First-principles data

We ran r2SCAN on HSE06 geometries on C on O's site next to P on Si's site in alpha-quartz SiO2 (space group P3221) (charge 0, spin 1/2, about C1 symmetry, nucleus: O with 2 Si at 1.60 to 1.62 Å, 2.77 Å from the atom with the most spin) (remark: in a test radical the isotropic part was over 25% off the all-electron value) and found that its Fermi contact hyperfine coupling a_iso of ¹⁷O is -1.88 MHz and its ¹⁷O axial hyperfine parameter b with A∥ = a + 2b is -1.09 MHz.